{"compound": "Cl dissolved in Ag at 550 K", "method": "r2SCAN", "ΔG_seg (bulk → GB) [eV]": -0.489, "GB segregation energy at the energetically preferred site [eV]": -0.677, "volume change per solute atom [Å^3]": 6.50}
{"compound": "Ba in Cu at 400 K", "method": "r2SCAN", "ΔG_seg (bulk → GB) [eV]": -2.30, "GB segregation energy at the energetically preferred site [eV]": -2.83, "volume change per solute atom [Å^3]": 25.4}
{"compound": "Mg dissolved in Pt at 500 K", "method": "r2SCAN", "ΔG_seg (bulk → GB) [eV]": 0.024, "GB segregation energy at the energetically preferred site [eV]": -0.188, "volume change per solute atom [Å^3]": -0.526}
{"compound": "H dissolved in Al at 550 K", "method": "r2SCAN", "ΔG_seg (bulk → GB) [eV]": -0.230, "GB segregation energy at the energetically preferred site [eV]": -0.359, "volume change per solute atom [Å^3]": 4.23}
{"compound": "Tc dissolved in Ag at 900 K", "method": "r2SCAN", "ΔG_seg (bulk → GB) [eV]": -0.077, "GB segregation energy at the energetically preferred site [eV]": -0.057, "volume change per solute atom [Å^3]": -0.442}
{"compound": "Ge dissolved in Ag at 850 K", "method": "r2SCAN", "ΔG_seg (bulk → GB) [eV]": -0.226, "GB segregation energy at the energetically preferred site [eV]": -0.431, "volume change per solute atom [Å^3]": 0.09}
{"compound": "Zr in Ag at 800 K", "method": "r2SCAN", "ΔG_seg (bulk → GB) [eV]": -0.142, "GB segregation energy at the energetically preferred site [eV]": -0.243, "volume change per solute atom [Å^3]": 4.83}
{"compound": "Pd dissolved in Pt at 650 K", "method": "r2SCAN", "ΔG_seg (bulk → GB) [eV]": -0.023, "GB segregation energy at the energetically preferred site [eV]": -0.053, "volume change per solute atom [Å^3]": -0.528}
{"compound": "Bi dissolved in Cu at 650 K", "method": "r2SCAN", "ΔG_seg (bulk → GB) [eV]": -1.04, "GB segregation energy at the energetically preferred site [eV]": -1.52, "volume change per solute atom [Å^3]": 16.3}